At the r²SCAN ΔSCF on HSE06 geometries level, an added Al atom (bonded to 3 N at 1.85 to 1.91 Å; 2.1 Å into the amorphous Si3N4 from the interface) at a Si dangling bond (backed by three N) with Al in place of the Si (charge -3; spin moment 1 μB; 2.1 Å into the amorphous Si3N4 from the interface) in a stack of SiO<sub>2</sub>/Si<sub>3</sub>N<sub>4</sub> (remark: atoms' shifts narrowly missed their lab check; one small model of the interface; the mean of any spin-split line; includes a move of the unpaired electrons, which photoemission may not show) shows an Al 2p core level to amorphous Si<sub>3</sub>N<sub>4</sub> VBM energy separation (calibrated to one measured peak) of 70.28 eV. At the PBEsol ΔSCF on r²SCAN geometries level, an Al atom (bonded to 5 O at 1.93 to 2.13 Å and 1 C at 1.94 Å; bonded to the added C; 4.0 Å into the amorphous Al2O3 from the electrode's outer plane) at C on O's site (2.1 Å into the amorphous Al2O3 from the electrode's outer plane) in a stack of TaN(001)/a-Al<sub>2</sub>O<sub>3</sub>/TaN(001) MIM structure with 4.8 added oxygen atoms per nm² (remark: atoms' shifts narrowly missed their lab check; one small model of the interface; the stack has a lower, rebuilt form; the oxide's binding energies are probably too high) shows an Al 2p core-electron binding energy (CEBE) from the Fermi level, with one-line calibration to experiment of 74.53 eV.